GGA-PBEsol run on InP, sheet finished: average in-plane Young's modulus of the sheet = 19.82 N/m
r2SCAN meta-GGA run on C, 2D sheet finished: average in-plane Young's modulus of the sheet = 359.3 N/m
PET-MAD-S 1.6 (machine-learned potential) run on PbSb2Te4, sheet finished: average in-plane Young's modulus of the sheet = 52.09 N/m
DFT-LDA run on B1 N1, 2D sheet finished: average in-plane Young's modulus of the sheet = 282.2 N/m
GGA-PBE run on S1 Se1 W1, 2D sheet finished: average in-plane Young's modulus of the sheet = 126.7 N/m
GGA-PBEsol run on ordered In0.5Ga0.5Te, 2D sheet finished: average in-plane Young's modulus of the sheet = 46.27 N/m
GGA-PBEsol run on Pt1 Se2, 2D sheet finished: average in-plane Young's modulus of the sheet = 68.50 N/m
GGA-PBE run on S1 Se1 Zr1, 2D sheet finished: average in-plane Young's modulus of the sheet = 66.45 N/m
r2SCAN meta-GGA run on SnMgO2, sheet finished: average in-plane Young's modulus of the sheet = 51.43 N/m
GGA-PBEsol run on Bi2 Ge1 Se1 Te3, 2D sheet finished: average in-plane Young's modulus of the sheet = 87.28 N/m
MACE-MPA-0+D3(BJ) (machine-learned potential) run on Sb1 Sc1 Se2 Te1, 2D sheet finished: average in-plane Young's modulus of the sheet = 57.78 N/m
GFN1-xTB (tight binding) run on Se2 Ti1, 2D sheet finished: average in-plane Young's modulus of the sheet = 35.72 N/m
PET-MAD-S 1.6 (machine-learned potential) run on Mo1 Te2, 2D sheet finished: average in-plane Young's modulus of the sheet = 86.03 N/m
vdW-DF-C09 run on Hf3 S8 Sn1, 2D sheet finished: average in-plane Young's modulus of the sheet = 69.25 N/m
GGA-PBE run on Mo1 S2, 2D sheet finished: average in-plane Young's modulus of the sheet = 123.4 N/m
GGA-PBE run on In1 S1, 2D sheet finished: average in-plane Young's modulus of the sheet = 52.16 N/m